First-principles data

oxygen on a monolayer of Pt on Pd on Zn(0001) at +4% strain
functional: the mean of r2SCAN and BEEF-vdW
energy of adsorption of oxygen at 1/4 ML surface coverage: -0.96 eV
ΔE for exchanging the top two layers in the presence of oxygen: -0.042 eV/atom

atomic oxygen on the Ti monolayer supported on Ir/Pt(111) at a strain of +0.6%
functional: RPA (GPAW)
energy of adsorption of oxygen at 1/4 ML surface coverage: -6.24 eV

oxygen on Re_ML/Pt(111)
functional: the mean of r2SCAN and BEEF-vdW
energy of adsorption of oxygen at 1/4 ML surface coverage: -3.56 eV
E_ads(O) from 1/4 to 1/2 ML: -3.36 eV
ΔE for exchanging the top two layers in the presence of oxygen: 0.56 eV/atom

atomic oxygen on a +2% strained Re(0001) surface
functional: the mean of r2SCAN and BEEF-vdW
energy of adsorption of oxygen at 1/4 ML surface coverage: -3.70 eV
E_ads(O) from 1/4 to 1/2 ML: -3.56 eV
adsorption energy of oxygen on increasing the coverage from 1/2 to 1 ML: -3.08 eV
ν(O–surface) at 1/4 ML coverage: 523 cm-1
ΔE for exchanging the top two layers in the presence of oxygen: 0.00 eV/atom